rev-vdW-DF2 run on HfZr2VTe8 (P3m1, #156) finished: density = 6.972 g/cm^3, average nearest-neighbor distance = 2.851 Å, lattice constant a = 3.877 Å, c = 26.22 Å, average distance from the Te site to its 3 nearest neighbors = 2.851 Å